Simulation summary

Crystal & Symmetry & Theory & m$_{e}$* [m0] \\
\hline
ordered Al$_{0.8}$Ga$_{0.2}$N & R$\bar{3}$m & GGA-PBEsol & 0.42 \\